Formula	Space group	System	experimental value	Theory	Remark	Result
Mo3VS6Se2	P-6m2	Cl substituting for S (site 2 of 3), 1 in 18	-	r²SCAN+rVV10	-	density of states within about 0.4 eV of the Fermi energy 0.238 states/eV per atom; spin polarization near the Fermi level 1.28 %; total magnetization of the cell 3.653 Bohr magnetons; maximum spin magnetic moment on a single atom 0.980 Bohr magnetons
TiMn2O6	P-31m	(10-10) surface, 4.1 Å film	-	GGA-PBEsol	not the ground state	calculated energy band gap 0.00 eV
orthorhombic Al7Ni5Ca	Imm2, No. 44	neutral aluminum vacancy defect (Vac_Al) (next to 8 Al, 1 Ca and 5 Ni), simulation box of 26 atoms	-	r²SCAN	-	density of states within about 0.4 eV of the Fermi energy 0.475 states/eV per atom
monoclinic Al4SrO7	C2/c, No. 15	barium atom occupying a strontium lattice site (Ba_Sr), substitution level 1/4	Al4SrO7 (C2/c): optical gap = 5.11 eV (powder, doped with 15% Dy3+, combustion synthesis, UV absorption)	r²SCAN	-	calculated widest band gap in the vicinity of the Fermi level 4.414 eV; calculated E_LUMO − E_HOMO 4.414 eV
(100)-oriented monoclinic VNb5 surface	C2/m, No. 12	4.8 Å thin film	-	PET-MAD-S 1.6 (machine-learned potential)	-	surface energy σ 2.41 J/m^2
(010)-oriented monoclinic Hg2CdS3 surface	Cc, No. 9	6.2 Å thin film	-	Stillinger-Weber (force field)	-	surface energy σ 0.79 J/m^2
monoclinic Ga3In2As2Sb3	Cm, No. 8	-	-	r²SCAN	-	a 14.31 Å; b lattice parameter 4.323 Å; cell parameter along the c axis 10.59 Å
triclinic Ni4Hf3As4	P1, No. 1	tin atom occupying an arsenic lattice site (Sn_As) (site 1 of 4), substitution level 1/12	-	HSE06	-	density of states within about 0.4 eV of the Fermi energy 0.192 states/eV per atom
triclinic Sn4Rh3	P-1, No. 2	-	-	GGA-PBEsol	-	atomic volume 19.6 A^3/atom
(100)-oriented tetragonal AlGa2In2As5 surface	I-4m2, No. 119	4.1 Å thin film	-	r²SCAN	-	surface energy σ 0.54 J/m^2
monoclinic Fe2CsS3	C2/m, No. 12	neutral sulfur vacancy defect (Vac_S) (6-fold site), 24-site supercell, all Δμ = 0 relative to the elemental phases	-	GGA-PBEsol	-	E_form 2.56 eV
rhombohedral CuRb5Sb2	R-3m, No. 166	-	-	SevenNet-0 (machine-learned potential)	-	C11 28.86 GPa; C12 13.37 GPa; C13 9.27 GPa; C33 30.65 GPa; C44 -0.31 GPa; maximum zone-centre vibrational frequency of the computational cell 235.9 1/cm
In5Ga3N8	Pm	neutral In vacancy (site 2 of 5), 32-atom cell	-	HSE06	-	calculated widest band gap in the vicinity of the Fermi level 1.071 eV; calculated E_LUMO − E_HOMO 1.071 eV; total magnetization of the cell 3 Bohr magnetons; maximum spin magnetic moment on a single atom 0.718 Bohr magnetons
(001)-oriented orthorhombic Al2NiLu surface	Cmcm, No. 63	13.5 Å thin film	-	HSE06	-	density of states within about 0.2 eV of the Fermi energy 0.389 states/eV per atom
orthorhombic GaB4P4Sb	Imm2, No. 44	-	-	r²SCAN	-	density of states within about 0.4 eV of the Fermi energy 0.030 states/eV per atom
hexagonal Pd2GdSi3	P6/mmm, No. 191	-	-	GGA-PBEsol	-	atomic volume 16.1 A^3/atom
FeRhAl2	P4/mmm	(110) surface, 6.2 Å film	-	BEEF-vdW	-	magnetization M 0.47 μB per atom
(110)-oriented tetragonal Zn2RuHf3 surface	P4/mmm, No. 123	4.6 Å thin film	-	HSE06	doubtful: it includes the strain energy of another functional's geometry	surface energy σ 1.97 J/m^2
rhombohedral YBr3	R-3, No. 148	isolated sheet, 4-layer-thick film	-	r²SCAN+D3(BJ)	-	cleavage energy Ecl 0.17 J/m^2
monoclinic CsSbF4	C2, No. 5	bromine atom occupying a fluorine lattice site (Br_F) (1-fold site), substitution level 1/16	-	WC	doubtful: it includes the strain energy of another functional's geometry	substitution energy 2.20 eV
monoclinic GeSi5	P2/c, No. 13	neutral silicon antisite on the germanium site (Si_Ge), in the germanium-rich limit, using a cell of 48 atoms	-	LAK	doubtful: it includes the strain energy of another functional's geometry	E_form -0.15 eV
Sr2InAg4Ga3	P-4m2	-	-	r²SCAN	-	atomic volume 22.7 A^3/atom
rhombohedral VTi3Te8	R-3m, No. 166	neutral tellurium antisite on the titanium site (Te_Ti), simulation box of 24 atoms	-	HSEsol	-	total magnetization of the cell 3.774 Bohr magnetons; maximum spin magnetic moment on a single atom 2.086 Bohr magnetons
triclinic VTi2WC4	P-1, No. 2	chromium atom occupying a tungsten lattice site (Cr_W), substitution level 1/4	-	GGA-PBEsol	-	substitution energy 0.44 eV